r²SCAN+rVV10 run on RhTe6Cl3 in R-3c finished: net magnetic moment = 0.00 μB per atom
r2SCAN meta-GGA run on rhombohedral In2SnP2 in R3m finished: net magnetic moment = 0.00 μB per atom
r2SCAN meta-GGA run on tetragonal BiGeTe in P4/nmm finished: net magnetic moment = 0.00 μB per atom
r2SCAN meta-GGA run on trigonal NaNi2S3 in P-3m1 finished: net magnetic moment = 0.00 μB per atom
r2SCAN meta-GGA run on BaIn8 in P4/mmm finished: net magnetic moment = 0.00 μB per atom
r2SCAN meta-GGA run on orthorhombic LiCaMg in Cmcm finished: net magnetic moment = 0.00 μB per atom
HSE06 hybrid DFT run on cubic Cs2CaGeF6 in Fm-3m finished: net magnetic moment = 0.00 μB per atom
r2SCAN meta-GGA run on rhombohedral molybdenum difluoride dioxide in R3m finished: net magnetic moment = 0.00 μB per atom
r²SCAN+rVV10 run on hexagonal LiSr2Sn3 in P6/mmm finished: net magnetic moment = 0.00 μB per atom
r2SCAN meta-GGA run on tetragonal NaGaS2 in I-42d finished: net magnetic moment = 0.00 μB per atom
rev-vdW-DF2 run on PbHgBr4 in C2/m finished: net magnetic moment = 0.00 μB per atom
r²SCAN+rVV10 run on BaTiGe3O9 in P-6c2 finished: net magnetic moment = 0.00 μB per atom
r2SCAN meta-GGA run on trigonal Na2Ca2N in P-3m1 finished: net magnetic moment = 0.00 μB per atom
DFT (PBE) run on tetragonal KHg2Ga2 in I4/mmm finished: net magnetic moment = 0.00 μB per atom
r²SCAN+rVV10 run on cubic Cs6HgBi2 in Fm-3m finished: net magnetic moment = 0.00 μB per atom
r²SCAN+rVV10 run on Tl2CdSe2 in Pmc21 finished: net magnetic moment = 0.00 μB per atom
BEEF-vdW run on trigonal Ca4N in P-3m1 finished: net magnetic moment = 0.00 μB per atom
r²SCAN+D4 run on monoclinic platinum diiodide in P2_1/c finished: net magnetic moment = 0.00 μB per atom
r²SCAN+rVV10 run on monoclinic CsCd4As2I3 in C2 finished: net magnetic moment = 0.00 μB per atom
r²SCAN+rVV10 run on rhombohedral Ac4Bi3Po in R-3m finished: net magnetic moment = 0.00 μB per atom
DFT (PBEsol) run on LuPtSi in P-6m2 finished: net magnetic moment = 0.00 μB per atom
r²SCAN+rVV10 run on tetragonal RaPd2P in P4/nmm finished: net magnetic moment = 0.00 μB per atom
r2SCAN meta-GGA run on tetragonal SrCaPd2H4 in P4/mmm finished: net magnetic moment = 0.00 μB per atom
r²SCAN+rVV10 run on I-phase copper(I) tetrathiomolybdate finished: net magnetic moment = 0.00 μB per atom
r²SCAN+rVV10 run on NaSrGaH6 in F-43m finished: net magnetic moment = 0.00 μB per atom
DFT (PBE) run on orthorhombic Mg2RhIr in Imm2 finished: net magnetic moment = 0.00 μB per atom
r2SCAN meta-GGA run on orthorhombic LiTi3N4 in Cmmm finished: net magnetic moment = 0.00 μB per atom
r2SCAN meta-GGA run on cubic K2ScTcO6 in Fm-3m finished: net magnetic moment = 0.00 μB per atom
r2SCAN meta-GGA run on hexagonal Tl3VO3S in P6_3 finished: net magnetic moment = 0.00 μB per atom
r²SCAN+rVV10 run on orthorhombic Cs2NaGaP2 in Ibam finished: net magnetic moment = 0.00 μB per atom
r²SCAN+rVV10 run on hexagonal AlSeF in P-6m2 finished: net magnetic moment = 0.00 μB per atom
r2SCAN meta-GGA run on orthorhombic Pt8Si in Cmmm finished: net magnetic moment = 0.00 μB per atom